Q: What does r²SCAN give for the (11-20) surface of hexagonal Ti4C2AsP (P-6m2, no. 187) (film 7.8 angstroms in thickness)?
A: The surface energy is 2.18 J/m².

Q: What does r²SCAN give for orthorhombic V2CrPd (Ama2, no. 40) (remark: doubtful: the cells may be in different spin or electronic states, so their differences needn't come from the stated change)?
A: The density of states within about 0.4 eV of the Fermi level is 0.865 states/eV per atom and the energy of mixing from Cr3Pd and V3Pd in the Pm-3n structure is -133.5 meV/atom.

Q: What does HSE06 give for hexagonal Ca3CuIn3Si2 (P-62m, no. 189) (remark: doubtful: it includes the strain energy of another functional's geometry)?
A: The formation energy is -0.41 eV per atom.

Q: What does LDA give for gallium-site lead (site 2 of 4) in trigonal In2Ga4P5As (P3m1, no. 156) (site fraction 1/16) (remark: doubtful)?
A: The net spin moment of the cell is 0.435 μB and the largest spin moment on one atom is 0.049 μB.

Q: What does AM05 give for the (10-10) surface of hexagonal Ca3Mg4 (P63/m, no. 176) (film 8.1 angstroms in thickness) (remark: doubtful: it includes the strain energy of another functional's geometry)?
A: The surface energy is 0.79 J/m².

Task: estimate the WC result for orthorhombic TaTi3Ru2Rh2Co4Al4 (Fmm2, no. 42) (remark: doubtful: it includes the strain energy of another functional's geometry).
Answer: energy of mixing from Ti2RuRhCo2Al2 and Ta2RuRhCo2Al2 in the P-4m2 structure 0.602 meV/atom

Q: What does PBEsol give for a (110)-oriented slab of CaPtZn3 (approximately 10 Å in thickness, {112}-oriented in the parent tetragonal frame, barium in place of the outermost calcium) (remark: doubtful)?
A: The density of states within about 0.2 eV of the Fermi level is 0.420 states/eV per atom.

Task: estimate the r2SCAN+rVV10 result for rhombohedral Ta5Nb2Co6 (R-3m, no. 166).
Answer: calculated band gap 0.00 eV

Task: estimate the r²SCAN result for a neutral zirconium vacancy (site 1 of 2) in orthorhombic Zr2TiGeO8 (Imm2, no. 44) (36-site supercell).
Answer: mean outward shift of the defect site's first shell of neighbours 0.102 Å and largest shift of a host atom 0.422 Å

Q: What does r²SCAN give for a (110)-oriented slab of Cr4Al (parent-cubic {310} orientation, thickness of about 9 Å, with replacement of the outermost chromium by manganese) (remark: doubtful)?
A: The work function is 4.35 eV.

Q: What does HSE06+D3 give for In3AlSe3S (P1)?
A: The volume is 28.0 Å³ per atom.

Q: What does HSE06 give for magnesium-site chromium in rock-salt MgO (site fraction 1/27)?
A: The calculated gap between filled and empty levels is 2.899 eV, the net spin moment of the cell is 4 μB and the largest spin moment on one atom is 3.347 μB.

Task: estimate the r2SCAN+rVV10 result for a neutral Si interstitial in Hf3Co2NiSi3 (P3m1) (36-atom cell).
Answer: density of states within about 0.4 eV of the Fermi level 0.486 states/eV per atom

Task: estimate the rSCAN result for neutral iridium on the tellurium site in orthorhombic IrAsTe (Pmn21, no. 31) (24-site supercell) (remark: doubtful: the moment doesn't fit the electron count, so bands are partly filled on this k-mesh).
Answer: net spin moment of the cell 0.857 μB and largest spin moment on one atom 0.405 μB

Q: What does HSE06 give for the (101) surface of VW (P4/nmm) (8.2 Å film) (remark: doubtful: it includes the strain energy of another functional's geometry)?
A: The surface energy is 3.33 J/m².

Q: What does PBEsol give for In4AlP2Sb3 (C2) (remark: without LO-TO splitting)?
A: The highest zone-center phonon is 397 cm⁻¹.